Calculated properties

Crystal, Symmetry, Theory, Remark, Magnetization M [μB/atom]
Nd₃P₂Te, P-3m1, DFT (r2SCAN), 4f moments left out, 0.00
orthorhombic silicon monophosphide, Cmc2₁, r²SCAN+rVV10, -, 0.00
Ca₂VO₃, P-3m1, r²SCAN+U+rVV10, -, 0.00
TaN (tantalum(III) nitride), P6₃/mmc, DFT (r2SCAN), -, 0.00
BaBi₂Nb₂O₉ (BBN), Cmc2₁, DFT (r2SCAN), -, 0.00
Ba₅Bi₃O, I4/mcm, DFT (r2SCAN), -, 0.00
Ni₂PtB, Pnma, DFT (r2SCAN), -, 0.00
Ti₈V₁₅O₅₂(PO₄), R3, DFT (r2SCAN), -, 0.00
Ga₂SiI₈, C2/m, r²SCAN+rVV10, -, 0.00
CdAlBiTe, R3m, hybrid DFT (HSE06), -, 0.00
Pb16Zr12Ti3RuO48, P1, DFT (r2SCAN), the magnetic order is undecided, 0.03
NaBa₂O, Cmme, r²SCAN+rVV10, -, 0.00
ScSnTe₃, P2₁/m, r²SCAN+rVV10, -, 0.00
RbYMnTe₃, Cmcm, r²SCAN+rVV10, -, 0.00
Sr16Y7InTa8O48, I4/m, DFT (r2SCAN), -, 0.00
BaIn₂Sb₄, Pnma, r²SCAN+rVV10, -, 0.00